Computed values

r2SCAN+rVV10 gives AlSiSe (R-3m) a bulk modulus of 39 GPa.

HSEsol predicts that Sc2BaSe4 (Pnma, #62) has a volume of 25.1 Å³ per atom.

DFT-HSE06 gives InHgCs3TeS3 (P2_1/c, #14) a calculated least direct gap of 2.45 eV and a calculated band gap with spin-orbit coupling of 2.34 eV.

DFT-r2SCAN gives the CuP15(01-1) surface (P-1, #2) a surface energy of 0.11 J/m².